| formula | space group | case | method | remark | result |
|---|---|---|---|---|---|
| quartz (silica) | P3_221 | (P(Si) + C(O)) complex, charge +1, spin 1, about C1 symmetry, nucleus: O with 1 P at 1.53 Å and 1 Si at 1.68 Å, 2.66 Å from the atom with the most spin | r2SCAN on HSE06 geometries | in a test radical the isotropic part was over 25% off the all-electron value | Fermi contact hyperfine coupling a_iso of ¹⁷O -10.3 MHz; anisotropic part b of the ¹⁷O hyperfine interaction (A∥ = a_iso + 2b) -4.52 MHz |
| InGaZnO4 (amorphous) | - | O atom (bonded to 1 In, 1 Ga and 1 Zn at 1.84 to 2.14 Å), defect-free, quenched sample 5 | LAK on r2SCAN geometries | such values missed their lab check; a learned potential made the glass | ¹⁷O quadrupole coupling C_Q (eQV_zz/h) 3.38 MHz |
| diamond cubic Si | Fd-3m | Ti on Si's site | DD-RSH-CAM | - | shortest Ti–Si separation, defect charge 0 2.45 Å; Δr(Ti) from the lattice site, q = 0 0.22 Å |
| hafnium at the (10-11)[1-210] symmetric tilt grain boundary in hcp ruthenium | - | substituting on the most compressed Ru site, one solute atom per 0.66 nm² | DFT (r2SCAN) | this method missed its lab check | segregation energy from substitutional solution in bulk ruthenium (negative when the solute is bound) 0.29 eV |
| OH-terminated amorphous HfO2 (6.7 OH nm⁻²) | - | reaction O-H* + HfCp2Me2 → O-Hf(C5H5)2Me* + CH4 (HfCp2Me2 = bis(cyclopentadienyl)dimethylhafnium) at a full inhibitor layer of acetylacetone (enol) (bound by Hacac + OH* → C5H7O2* + H2O; 3.3 per nm²), less one molecule per cell,, 1.19 nm² cell, gas at 10 Pa | transition-state theory on HSE06-D3(BJ)//r2SCAN+rVV10 | not checked against measurements; a higher saddle may lie on the way; a spectator ligand has slipped on or left its metal; an unconfirmed saddle; one patch of a glass that a learned potential made; with estimated vibrations | log10 of the first-order rate constant for reaction of the adsorbed species, in s⁻¹, at 250 °C -11.4 |